Computed values

Crystal & Space group & System & Functional & Remark & Result \\
\hline
Cu4 Sb2 Sr1 & R-3m & - & LDA & - & density of states within about 0.2 eV of the Fermi energy 0.307 states/eV per atom \\
Al1 Ba1 Pt4 & F-43m & - & r²SCAN & - & density of states within about 0.2 eV of the Fermi energy 0.309 states/eV per atom \\
Ag1 Ga1 Y1 & P63/mmc & - & MS-PBEl & - & density of states within about 0.2 eV of the Fermi energy 0.529 states/eV per atom \\
Mn1 Sn1 & P6/mmm & - & HISS & - & density of states within about 0.2 eV of the Fermi energy 0.325 states/eV per atom; spin polarization ratio near the Fermi energy 4.87 %; maximum local spin moment 4.400 Bohr magnetons \\
Au1 Ir1 Ti4 & P4/mmm & - & HSE06 & - & density of states within about 0.2 eV of the Fermi energy 0.293 states/eV per atom; Hill shear modulus 92.58 GPa; Hill-averaged Young's modulus 235.8 GPa; C11 318.8 GPa; C12 90.68 GPa; C13 136.3 GPa \\
Cu1 Pd4 & I4/mmm & - & r2SCAN+SOC & doubtful & density of states within about 0.2 eV of the Fermi energy 1.595 states/eV per atom \\
Ag1 Al2 Ni1 Ru1 & I4mm & +1.5% biaxial strain parallel to (001) & LDA (VWN) & - & density of states within about 0.2 eV of the Fermi energy 0.406 states/eV per atom \\
Al3 Ba1 Ga4 & P4/mmm & - & SG4 & - & density of states within about 0.2 eV of the Fermi energy 0.285 states/eV per atom \\